{"compound": "zinc-blende AsB", "system": "Sb incorporated on the B sublattice, net charge +2 e", "method": "PBEsol (partly with r²SCAN force constants) + T-matrix", "remark": "not checked against measurements; from a small supercell, whose images affect the defect strongly", "first (lowest) phonon-scattering resonance frequency, from phase shifts, whether sharp or broad [THz]": 2.9}
{"compound": "alpha-Al2O3", "space_group": "R-3c", "system": "H on O's site, charge -1, H relaxed off the site, like an interstitial beside a vacancy", "method": "HSE06 (partly with r²SCAN force constants) + T-matrix", "remark": "not checked against measurements; the defect's scattering is probably a little low; a charged defect's resonance can depend on the cell's size", "first (lowest) phonon-scattering resonance frequency, from phase shifts, whether sharp or broad [THz]": 3.8}
{"compound": "4H-CSi", "system": "Li incorporated on the Si sublattice, 4H polytype, quasi-cubic Si site, charge q = 0, spin moment 3 μB", "method": "HSE06 (partly with r²SCAN force constants) + T-matrix", "remark": "not checked against measurements; leaves out scattering by the defect's spin or reorientation; the change in the bonds probably reaches beyond the atoms calculated; from a small supercell, whose images affect the defect strongly", "first (lowest) phonon-scattering resonance frequency, from phase shifts, whether sharp or broad [THz]": 6.5}
{"compound": "c-BN", "system": "Si incorporated on the N sublattice, charge state +2, 3 unpaired electrons", "method": "PBEsol (partly with r²SCAN force constants) + T-matrix", "remark": "not checked against measurements; the defect's scattering is probably a little low; a charged defect's resonance can depend on the cell's size; leaves out scattering by the defect's spin or reorientation; from a small supercell, whose images affect the defect strongly", "first (lowest) phonon-scattering resonance frequency, from phase shifts, whether sharp or broad [THz]": 9.6}